Simulation summary

According to r2SCAN+U, NiGe2O5 in Cm has a cell volume per atom of 10.5 Å^3/atom.

According to r2SCAN+rVV10, CuCoAuSe$_{3}$ in No. 156 has a cell volume per atom of 19.4 Å^3/atom.

At the r2SCAN+rVV10 level, GeSiSe$_{4}$ in No. 120 shows a cell volume per atom of 27.0 Å^3/atom.

At the HSE06 level, Sr5GeAs2 in P-1 shows a cell volume per atom of 33.7 Å^3/atom.

According to r2SCAN, CuSc$_{2}$TaN$_{4}$ in No. 14 has a cell volume per atom of 12.0 Å^3/atom.

According to r2SCAN, Co$_{4}$Si$_{3}$ in No. 167 (NSP calculation) has a cell volume per atom of 10.9 Å^3/atom.

At the r2SCAN level, ZrMnSi in No. 62 shows a cell volume per atom of 16.2 Å^3/atom.

According to rev-vdW-DF2, Pd$_{3}$Sc$_{2}$S$_{6}$ in No. 229 has a cell volume per atom of 23.2 Å^3/atom.